{"formula": "gaseous RhF4", "case": "name: rhodium tetrafluoride", "xc": "ωB97M-V without VV10//ωB97X-D3(BJ)", "remark": "not checked against measurements", "mean static electronic polarizability [Å³]": 6.50}
{"formula": "gaseous Ga(SMe)3", "case": "name: tris(methanethiolato)gallium", "xc": "ωB97M-V without VV10//ωB97X-D3(BJ)", "remark": "not checked against measurements", "mean static electronic polarizability [Å³]": 19.8}
{"formula": "gaseous InCl3(py)", "case": "name: trichloro(pyridine)indium", "xc": "ωB97M-V without VV10//ωB97X-D3(BJ)", "remark": "not checked against measurements", "mean static electronic polarizability [Å³]": 20.8}
{"formula": "gaseous Ga(iPr)3", "case": "name: triisopropylgallium", "xc": "ωB97M-V without VV10//ωB97X-D3(BJ)", "remark": "not checked against measurements", "mean static electronic polarizability [Å³]": 21.1}